Simulation summary

| Formula | Space group | System | Functional | Remark | Defect formation energy at the valence band maximum (q = -1) [eV] | Defect formation energy at the valence band maximum (q = -2) [eV] | Defect formation energy at the valence band maximum (q = -3) [eV] |
|---|---|---|---|---|---|---|---|
| hafnium zirconate | Cmmm | rhenium-for-hafnium substitution, μ_i = μ_i(pure element) for every species | HSE06 hybrid DFT | a hybrid suits this metal reservoir poorly; not checked against measurements | 11.46 | 16.48 | 21.74 |